Calculated properties

[PBEsol] monoclinic Au₈Zn₂Sn(100) (C2/m, monoclinic), 21.2-Å-thick slab: WF = 4.81 eV
[r2SCAN] orthorhombic Zn₂ZrGe₂(001) (Cmcm, orthorhombic), 3.8-Å-thick slab: WF = 4.40 eV
[PBEsol] TiVAl2, (100) film, about 8 Å thick ({110} on the underlying tetragonal axes), with In for the outermost Al: WF = 4.25 eV
[r2SCAN+rVV10] tetragonal FePdP(100) (P4/nmm, tetragonal), 5.4-Å-thick slab: WF = 4.90 eV
[MGGAC] cubic HgSnBi₂(110) (Fm-3m, cubic), 13.5-Å-thick slab: WF = 4.17 eV
[r2SCAN+rVV10] rhombohedral Mg₂In₃(10-11) (R-3m, rhombohedral), 11.5-Å-thick slab: WF = 3.83 eV
[LDA] orthorhombic Ti₂Ta₂Zn(100) (Fmmm, orthorhombic), 6.9-Å-thick slab: WF = 3.48 eV
[r2SCAN] La₂Al₂Se, slab cut parallel to the (11-20) plane, about 9 Å thick, orientation given in the ordered crystal's axes, with lutetium in place of the outermost lanthanum: WF = 4.01 eV